Simulation summary

| Formula | Symmetry | Case | Functional | Theoretical lowest direct bandgap [eV] |
|---|---|---|---|---|
| RbK2LaBr6 | R3 | - | N12-SX | 5.907 |
| MgCdZn₂Se₄ | Amm2, No. 38 | - | WC | 1.079 |
| BaBe₂As₂ | I4/mmm, No. 139 | - | HSE12 | 1.065 |
| MgAgCl₃ | R3̄, No. 148 | (0001) in-plane biaxial strain of +1.5% | r2SCAN0 | 5.757 |